{"compound": "Cl replacing Ni at the Σ5 (310) symmetric tilt boundary about [001] in fluorite-structured NiSi2", "system": "segregation site: most compressed Ni, boundary area per solute atom = 0.92 nm²", "method": "DFT (r2SCAN)", "remark": "not checked against measurements; the solute relaxes over 1 Å off that site", "impurity segregation energy with respect to a substitutional lattice site in bulk NiSi2 (negative if bound) [eV]": -1.08}
{"compound": "Cl substituting for Si at the metastable form of the coincidence interface of Si-terminated NiSi2(111) with O-terminated α-quartz SiO2(0001)", "system": "solute replacing Si, d = 1.2 Å from the interface plane, solute density 1/0.88 nm⁻², coincidence cell 7:4, twist 19.1°, ε(SiO2) = 2.4%, 2.4%", "method": "DFT (r2SCAN)", "remark": "not checked against measurements; an idealized interface, with no sites tried inside the SiO2; the partner has distorted; the clean interface may be only metastable; the solute relaxes over 1 Å off that site", "impurity segregation energy with respect to a substitutional lattice site in bulk NiSi2 (negative if bound) [eV]": -2.27}
{"compound": "S substituting for Ni at the metastable form of the coincidence interface of Si-terminated NiSi2(111) with N-terminated TiN(111)", "system": "area per solute 0.88 nm², supercell with 7:12 surface cells, rotation angle 10.9°, in-plane strains in TiN of -2.8% and -2.8%", "method": "DFT (PBEsol)", "remark": "not checked against measurements; an idealized interface, with no sites tried inside the TiN; the clean interface may be only metastable", "segregation energy at the most stable site, relative to a substitutional site in bulk NiSi2 (negative = favorable segregation) [eV]": -3.08}